Calculated properties

Within r²SCAN, the (170) surface of WGaB in Cmcm is found to have a vacuum work function of 4.5 eV.
Pt$_4$Y$_3$ (41-50) in R-3, rhombohedral was studied in r²SCAN, where its vacuum work function equals 3.5 eV.
Ge$_6$PdY$_2$ (221) in C2/m, monoclinic was studied in r²SCAN, where its vacuum work function equals 4.1 eV.
AsPtY (0001) in P-6m2, hexagonal was studied in r²SCAN, where its vacuum work function equals 2.2 eV.